Within PBEsol, Sc2O2Se [P-3m1, No. 164] is found to have a hole mass (harmonic mean over directions) of 0.452 m_e, a shear modulus (Hill average) of 74.37 GPa, a Young's modulus (Hill average) of 189.0 GPa, an elastic constant C11 of 223.9 GPa and an elastic constant C12 of 96.67 GPa.
Ca2La4Pd3Pt3 [I4/mmm, No. 139] was studied in PBEsol, where its volume equals 22.7 Å³/atom.
Y3LiAl2 [P4/mmm, No. 123] (keeping the Sc3LiAl2 lattice) was studied in HSE06, where its calculated band gap equals 0.00 eV.
HgTl2PbBr4 [C2/m] (-1.5% biaxial strain in the (010) plane) was studied in r2SCAN, where its longest distance from Tl to its first shell of neighbours equals 3.499 Å and its strain normal to the (010) plane equals 1.605 %.
Within PBEsol, TaIrGe [F-43m] is found to have a hole mass (harmonic mean over directions) of 0.650 m_e, a shear modulus (Hill average) of 81.52 GPa, a Young's modulus (Hill average) of 217.2 GPa, an elastic constant C11 of 294.7 GPa and an elastic constant C12 of 176.6 GPa.
Within r2SCAN, Ta2Cu [P21/m] is found to have a lattice constant a of 2.782 Å, a lattice constant b of 4.564 Å, a lattice constant c of 7.557 Å, a density of 14.78 g/cm³, a mean distance to the nearest neighbour of 2.665 Å and a β of the conventional cell of 94.47 °.
In experiments on unstrained HgTe (F-43m), the band gap is 0.0 eV (300 K). HgTe [P3221] (+3.6% shear strain between [11-20] and [0001]) was studied in TASK, where its calculated smallest direct gap equals 1.427 eV.
Within HSE06, Ir3Zn [Cmmm, No. 65] is found to have a transverse speed of sound in a polycrystal of 2.691 km/s and an elastic Debye temperature of 372.1 K.
Rb2Cd2OSe2 [C2/m, No. 12] was studied in PBEsol, where its mean electronic relative permittivity equals 5.189 and its long-wavelength refractive index (mean over directions) equals 2.278.
Within PBEsol, Mg2Nb2Se7 [C2/m, No. 12] is found to have a volume of 27.6 Å³/atom.
SrCO3 [C2/m, No. 12] (keeping the BaCO3 lattice) was studied in vdW-DF-cx, where its calculated smallest direct gap equals 3.872 eV.
Within HSE06, HfV5 [P-3m1, No. 164] is found to have a volume of 14.6 Å³/atom.